Calculated properties

Formula, Case, Theory, Remark, "Lowest one-hop vacancy diffusion barrier, q = +2 [eV]"
vacant O site in amorphous InGaZnO4, mean over sites, DD-PBE0, a learned potential made the glass; not checked against measurements, 0.67